Computed values

V3S4 [C2/m]; r2SCAN; density 4.01 g/cm³; cohesive energy 4.99 eV/atom; states at Fermi level 0.071 per eV per atom